DFT results

Calculations on Al3GaIn2N6 in P3m1 (at a pressure of 5 GPa) with GGA-PBE yield a hole conductivity effective mass (directional harmonic mean) of 0.686 m_e.
With LAK, we obtain for GaYN2 in R-3m a hole conductivity effective mass (directional harmonic mean) of 0.736 m_e.
With r²SCAN+D3(BJ), we obtain for MoWSe3Te in P3m1 a hole conductivity effective mass (directional harmonic mean) of 1.168 m_e.
Calculations on CuY2KS4 in Cmcm (+0.5% biaxial strain parallel to (001)) with GGA-PBE (remark: doubtful: the differences between the cells may be largely numerical noise or rounding) yield a hole conductivity effective mass (directional harmonic mean) of 0.651 m_e.
With GGA-PBE, we obtain for Pb3ZrTi2O9 in P4mm (+1% biaxial strain in the (001) plane) a hole conductivity effective mass (directional harmonic mean) of 0.524 m_e.
With GGA-PBE, we obtain for quartz (silica) in P3221 (+1% strain applied along the [11-20] axis) (remark: doubtful) a hole conductivity effective mass (directional harmonic mean) of 3.382 m_e.
With DFT-LDA, we obtain for YIn2ScN4 in C2/m (remark: doubtful) a hole conductivity effective mass (directional harmonic mean) of 0.407 m_e.
Calculations on ZrSiC2 in P63mc (-2.25% strain applied along the [0001] axis) with r²SCAN yield a hole conductivity effective mass (directional harmonic mean) of 0.801 m_e, an energy relative to the unstrained structure of 6.777 meV per atom and a uniaxial tensile stress (negative in compression) of -7.187 GPa.